When Mg2ZrN2 (magnesium zirconium nitride) (space group P-3m1) is calculated with vdW-DF-cx, the average volume per atom is 14 Å^3/atom.
We ran DFT-r2SCAN on NaTa2C2F (space group P4/nmm) and found that its average volume per atom is 12 Å^3/atom.
We ran DFT-r2SCAN on ZrAl2Si (zirconium aluminum silicide) (space group I-4m2) and found that its average volume per atom is 16 Å^3/atom.
We ran r2SCAN+rVV10 on BeGeN2 (space group P3m1) and found that its average volume per atom is 8 Å^3/atom.
When MgS2 (space group Pa-3) is calculated with DFT-r2SCAN, the average volume per atom is 19 Å^3/atom.
We ran DFT-PBEsol on Zr3Te (zirconium telluride) (space group Amm2) and found that its average volume per atom is 23 Å^3/atom.
When Sc2NbWC3H (space group R3m) is calculated with DFT-r2SCAN, the average volume per atom is 11 Å^3/atom.
When ordered Hf0.25Ti0.75FeSb (space group Pm) is calculated with DFT-r2SCAN, the average volume per atom is 17 Å^3/atom.